Calculated properties

bare GaN(10-10), surface Ga atom (bonded to 3 N, and to F of the adsorbate; 0.1 Å below the adsorbate-free surface's top heavy atom; one of 2 alike) beside the adsorbed product of the step WF6 → WF5* + F*, coverage 1.01 per nm²
functional: HSE06 ΔSCF on r²SCAN+rVV10 geometries
remark: its lab check passed, but had no case like this; its calibration, in a metal, may not carry over; the product may have lower forms
E_B(Ga 2p3/2) (adsorbate-free surface E_vac = 0, calibrated to one experimental line): 1122.08 eV

bare (010) face of beta-Ga₂O₃, surface Ga atom (bonded to 3 O, and to Cl of the adsorbate; level with the adsorbate-free surface's top heavy atom) beside reacted Cl2 (split into Cl (on O) and Cl (on Ga)), adsorption density 0.73 nm⁻²
functional: PBEsol ΔSCF on r²SCAN+rVV10 geometries
remark: its lab check passed, but had no case like this; the surface is metastable, as it has a lower form; its calibration, in a metal, may not carry over; other products may be lower
E_B(Ga 2p3/2) (adsorbate-free surface E_vac = 0, calibrated to one experimental line): 1123.90 eV